* crystalline Zr3HfN4 on amorphous Al2O3: DFT-r2SCAN (remark: a learned potential made the glass; this method failed its lab check) effective work function 4.952 eV
* CdSnAs2(101) on InGaSb2(100) [zincblende (110)]: r²SCAN+rVV10 work of separation 0.69 J/m², shortest distance across 2.58 Å, interface dipole 0.00 eV
* cubic CdS(100) on BaGeO3(001): r²SCAN+rVV10 work of separation 0.71 J/m², shortest distance across 2.21 Å, interface dipole 1.31 eV
* Al0.3125Ga0.6875As/AlAs0.6875P0.3125 on GaAs(001): HSE06+SOC electron barrier from the first layer into the second -0.297 eV, hole barrier from the first layer into the second 0.509 eV, calculated first layer's gap 1.718 eV, calculated second layer's gap 1.930 eV
* Sb(0001) on Ba4As2O(001): r²SCAN+rVV10 (remark: this method failed a lab check: work of separation) work of separation 0.49 J/m²
* PdCu3(100)/Ba3SiO5(001) Schottky contact: r²SCAN+rVV10 with HSE06 band edges (remark: this method failed a lab check: a barrier's change between two metals on one substrate) electron barrier 3.29 eV, hole barrier 1.65 eV
* P4/mcc NbTe4(110) on I4/m CsAgO(110): r²SCAN+rVV10 with HSE06 band edges (remark: this method failed a lab check: a barrier's change between two metals on one substrate) electron barrier 1.97 eV, hole barrier 0.76 eV
* I4/mmm Pt2Si(112) on Im-3m Nb(110): r²SCAN+rVV10 work of separation 4.23 J/m², shortest distance across 2.68 Å, contact potential 0.61 eV
* Pd(111) on AgInSe2(101): r²SCAN+rVV10 (remark: this method failed a lab check: work of separation) work of separation 1.96 J/m²
* Rh(111) in contact with Ta-terminated Ta2N(0001) (ε-Fe2N type): r²SCAN+rVV10 spacing 2.19 Å
* amorphous Hf0.7Sm0.3O1.85 on top of 4H-SiC: r²SCAN with hybrid band edges (remark: a learned potential made the glass; 4f levels left out) hole barrier 2.277 eV
* Ba3As14(010) with a tetragonal HfO2(100) overlayer: r²SCAN+rVV10 with HSE06 band edges valence offset (film less substrate) -4.00 eV, conduction offset (film less substrate) 0.55 eV
* Ho2O2Se(0001) with a Ta2O5(111) overlayer: r²SCAN+rVV10 with HSE06 band edges (remark: 4f levels left out) valence offset (film less substrate) -2.78 eV, conduction offset (film less substrate) -1.06 eV
* BaTiO3–LaScO3 heterointerface grown on BaTiO3(001): a dielectric-dependent hybrid+SOC hole barrier from the first layer into the second 0.210 eV, calculated first layer's gap 3.187 eV, calculated second layer's gap 6.198 eV
* InSbS3(001) with a GaSe(0001) [P63/mmc] overlayer: r²SCAN+rVV10 with HSE06 band edges valence offset (film less substrate) 1.06 eV, conduction offset (film less substrate) 0.70 eV
* Rh(111) in contact with Ti-terminated Ti2AlN(0001) (211 MAX type): r²SCAN+rVV10 spacing 2.15 Å